First-principles data

- W(110) (bare) against a-Si3N4 terminated by NH2 at 4.3 per nm² and NH at 4.3 per nm², initial uptake of dichlorobis(cyclopentadienyl)hafnium after the inhibitor aniline (100 Pa; a full layer wherever it stays), precursor partial pressure 10 Pa: transition-state theory on r2SCAN+rVV10 (no better than guessing on published processes) (remark: this method missed its lab check on sticking probabilities; first steps on ideal surfaces, not a film's selectivity; one patch of a glass that a learned potential made; the reference surface relaxed to a lower form; the slab has a lower form; this approach missed its lab check on selectivity; uptake on W(110) may be too high) log10 uptake rate on W(110) minus log10 uptake rate on Si3N4 at 150 °C 8.2, log10 uptake rate on W(110) minus log10 uptake rate on Si3N4 at 250 °C 6.9, log10 uptake rate on W(110) minus log10 uptake rate on Si3N4 at 350 °C 5.8